Simulation summary

compound & system & theory & remark & ¹⁷O isotropic hyperfine coupling constant [MHz] & oxygen-17 principal hyperfine parameter A of smallest magnitude [MHz] & principal ¹⁷O HFCC (middle in magnitude) [MHz] & oxygen-17 principal hyperfine parameter A of largest magnitude [MHz] \\
\hline
amorphous InGaZnO4 & O atom (neighbours Ga at 1.86 Å (which has 4 O), Zn at 1.98 Å (4 O), Zn at 2.01 Å (3 O); 3.25 Å from the defect) at an O vacancy (charge +1; the missing O was bonded to 2 Ga and 2 Zn; nearest metals Ga at 1.6 Å, Zn at 1.9 Å, Zn at 2.4 Å, Ga at 2.4 Å and Zn at 3.5 Å) & r²SCAN & not checked against measurements; a learned potential made the glass; this form is never the stable one in HSE06 & -42.7 & -33.3 & -33.4 & -61.4 \\